Relaxed structures from a DFT study of these cases:
- solid Pr(C5H4SiMe3)3 (C5H4SiMe3 has SMILES C[Si](C)(C)c1cc[cH-]c1); molecular crystal
- gaseous Pr(C5H4SiMe3)3 (C5H4SiMe3 has SMILES C[Si](C)(C)c1cc[cH-]c1)

They can include metastable forms, forms that only their symmetry keeps from distorting, and reference structures, such as a clean host or a free molecule. Many lattices were held, and may come from another functional.

The crystal (PrSi3C24H39), relaxed in rev-vdW-DF2 with the lattice free:
{"group": "Pbca", "cell": {"a": 8.282, "b": 21.843, "c": 29.022}, "sites": [["C", "8c", 0.0338, 0.0887, 0.4881], ["C", "8c", 0.064, 0.0835, 0.1439], ["C", "8c", 0.0641, 0.5685, 0.8129], ["C", "8c", 0.0648, 0.5943, 0.15], ["C", "8c", 0.0689, 0.2183, 0.2138], ["C", "8c", 0.0728, 0.0803, 0.8156], ["C", "8c", 0.0905, 0.2184, 0.7208], ["C", "8c", 0.0966, 0.5871, 0.4892], ["C", "8c", 0.1397, 0.2329, 0.5299], ["C", "8c", 0.1464, 0.7043, 0.5755], ["C", "8c", 0.1541, 0.7313, 0.0756], ["C", "8c", 0.1779, 0.7435, 0.1879], ["C", "8c", 0.21, 0.6926, 0.9178], ["C", "8c", 0.2116, 0.1936, 0.1926], ["C", "8c", 0.2117, 0.2133, 0.048], ["C", "8c", 0.2187, 0.7429, 0.4181], ["C", "8c", 0.2251, 0.1808, 0.5471], ["C", "8c", 0.2252, 0.6711, 0.8712], ["C", "8c", 0.2262, 0.0444, 0.5748], ["C", "8c", 0.2358, 0.0666, 0.2365], ["C", "8c", 0.2402, 0.723, 0.3717], ["C", "8c", 0.2466, 0.7244, 0.8432], ["C", "8c", 0.247, 0.2024, 0.7042], ["C", "8c", 0.2495, 0.5377, 0.903], ["H", "8c", 0.0023, 0.1879, 0.7363], ["H", "8c", 0.0133, 0.0988, 0.9912], ["H", "8c", 0.0292, 0.1246, 0.4615], ["H", "8c", 0.0364, 0.2318, 0.5066], ["H", "8c", 0.037, 0.5892, 0.664], ["H", "8c", 0.0379, 0.1149, 0.3314], ["H", "8c", 0.0393, 0.6927, 0.2767], ["H", "8c", 0.0394, 0.0441, 0.4705], ["H", "8c", 0.0444, 0.5446, 0.1481], ["H", "8c", 0.0525, 0.5929, 0.339], ["H", "8c", 0.0536, 0.6773, 0.5929], ["H", "8c", 0.0557, 0.0764, 0.6714], ["H", "8c", 0.0566, 0.741, 0.1734], ["H", "8c", 0.0623, 0.1066, 0.11], ["H", "8c", 0.064, 0.0338, 0.801], ["H", "8c", 0.064, 0.6117, 0.1145], ["H", "8c", 0.0693, 0.5952, 0.7808], ["H", "8c", 0.0703, 0.0339, 0.1373], ["H", "8c", 0.0709, 0.7013, 0.0938], ["H", "8c", 0.0711, 0.5198, 0.8032], ["H", "8c", 0.0749, 0.1131, 0.7867], ["H", "8c", 0.0804, 0.5907, 0.9924], ["H", "8c", 0.0874, 0.539, 0.478], ["H", "8c", 0.0987, 0.6159, 0.458], ["H", "8c", 0.1191, 0.0468, 0.5972], ["H", "8c", 0.1218, 0.0745, 0.2552], ["H", "8c", 0.1425, 0.048, 0.9239], ["H", "8c", 0.1433, 0.5425, 0.9255], ["H", "8c", 0.1646, 0.581, 0.2592], ["H", "8c", 0.1668, 0.554, 0.5964], ["H", "8c", 0.1747, 0.1664, 0.0405], ["H", "8c", 0.1958, 0.664, 0.9483], ["H", "8c", 0.1994, 0.6568, 0.705], ["H", "8c", 0.213, 0.7141, 0.4487], ["H", "8c", 0.237, 0.5032, 0.0624], ["H", "8c", 0.237, 0.2248, 0.8059], ["H", "8c", 0.243, 0.5106, 0.3922], ["H", "8c", 0.2466, 0.1756, 0.3604], ["H", "8c", 0.2477, 0.0168, 0.2306], ["Pr", "8c", 0.0734, 0.2318, 0.625], ["Si", "8c", 0.2173, 0.1004, 0.5254], ["Si", "8c", 0.239, 0.1104, 0.1804], ["Si", "8c", 0.2392, 0.5899, 0.8514]]}

A free molecule (24 C, 39 H, 1 Pr and 3 Si atoms), relaxed in rev-vdW-DF2:
67
pbc="F F F"
H -0.921 -2.158 0.375
H -0.889 -3.747 1.115
H 0.612 -2.802 1.057
H -0.166 -2.51 5.228
H -0.303 -3.985 4.236
H 1.117 -2.925 4.069
H -2.954 -1.468 4.167
H -3.123 -2.961 3.213
H -3.252 -1.379 2.415
H 5.451 2.347 0.259
H 4.23 2.742 1.489
H 5.001 4.043 0.558
H 3.234 3.318 -3.299
H 4.826 2.719 -2.783
H 4.374 4.42 -2.493
H 2.276 5.144 -0.372
H 1.41 3.891 0.545
H 1.099 4.099 -1.196
H -4.332 -2.468 -3.874
H -3.331 -1.061 -4.316
H -4.711 -0.855 -3.215
H -1.812 -3.956 -2.976
H -0.8 -2.559 -3.394
H -0.691 -3.28 -1.77
H -4.233 -3.599 -1.015
H -4.613 -2 -0.344
H -3.196 -2.899 0.246
H -0.342 3.107 2.226
H 2.172 2.131 2.376
H 2.578 -2.132 -0.132
H 1.329 -1.557 -2.462
H -0.767 2.831 -2.026
H -2.255 2.714 0.23
H -2.051 1.066 2.608
H 2.014 -0.512 2.847
H 3.564 0.156 0.872
H 1.582 1.084 -2.903
H -0.811 0.4 -3.176
H -3.22 0.213 0.458
C -0.477 -2.729 1.218
C 0.027 -2.934 4.23
C -2.717 -1.937 3.199
C 4.608 3.016 0.491
C 3.994 3.386 -2.504
C 1.885 4.114 -0.424
C -3.89 -1.534 -3.492
C -1.387 -3.018 -2.582
C -3.786 -2.66 -0.651
C -0.069 2.064 2.384
C 1.256 1.55 2.467
C 2.466 -1.14 -0.569
C 1.817 -0.839 -1.804
C -1.271 1.946 -1.636
C -2.065 1.888 -0.454
C -0.965 0.993 2.611
C 1.169 0.166 2.727
C 2.999 0.06 -0.054
C 1.954 0.546 -2.032
C -1.305 0.669 -2.243
C -2.56 0.572 -0.333
C -0.214 -0.205 2.806
C 2.668 1.137 -0.937
C -2.091 -0.212 -1.442
Si -0.862 -1.945 2.903
Si 3.275 2.903 -0.833
Si -2.764 -1.86 -2.017
Pr 0.207 0.388 0.129

A free molecule (24 C, 39 H, 1 Pr and 3 Si atoms), relaxed in rev-vdW-DF2:
67
pbc="F F F"
H -0.994 -2.1 0.462
H -0.972 -3.753 1.035
H 0.553 -2.85 0.989
H -0.051 -3.001 5.214
H -0.253 -4.35 4.066
H 1.182 -3.302 3.969
H -2.869 -1.782 4.36
H -3.08 -3.17 3.264
H -3.203 -1.513 2.633
H 2.818 3.691 0.943
H 1.219 3.822 0.175
H 2.503 4.98 -0.24
H 5.172 2.417 -2.384
H 5.297 2.787 -0.65
H 5.007 4.1 -1.818
H 2.429 2.6 -3.835
H 2.245 4.279 -3.284
H 0.962 3.092 -2.957
H -4.12 -3.312 -1.471
H -4.598 -1.786 -0.697
H -3.242 -2.732 -0.04
H -3.95 -1.795 -4.188
H -4.356 -0.259 -3.377
H -2.875 -0.384 -4.351
H -1.561 -3.417 -3.313
H -0.639 -3.062 -1.833
H -0.425 -2.049 -3.282
H -0.22 2.917 2.748
H 2.278 1.909 2.842
H 2.947 -1.833 0.807
H 1.616 -2.172 -1.527
H -0.689 3.19 -1.212
H -2.224 2.616 0.932
H -1.955 0.867 2.964
H 2.095 -0.762 3.103
H 3.622 0.756 1.005
H 1.49 0.206 -2.763
H -0.655 1.03 -2.814
H -3.135 0.101 0.655
C -0.522 -2.763 1.218
C 0.098 -3.311 4.167
C -2.659 -2.155 3.345
C 2.302 3.921 -0.004
C 4.767 3.051 -1.58
C 2.053 3.229 -3.012
C -3.732 -2.409 -0.972
C -3.527 -0.931 -3.651
C -1.167 -2.603 -2.683
C 0.038 1.861 2.829
C 1.357 1.329 2.879
C 2.705 -1.051 0.087
C 2.002 -1.23 -1.141
C -1.172 2.234 -1.009
C -1.999 1.939 0.111
C -0.869 0.786 2.966
C 1.256 -0.071 3.035
C 3.065 0.308 0.183
C 1.945 0.02 -1.792
C -1.163 1.097 -1.853
C -2.463 0.616 -0.033
C -0.13 -0.433 3.074
C 2.577 1.008 -0.97
C -1.95 0.066 -1.259
Si -0.814 -2.161 2.996
Si 2.911 2.795 -1.394
Si -2.57 -1.474 -2.123
Pr 0.289 0.354 0.456
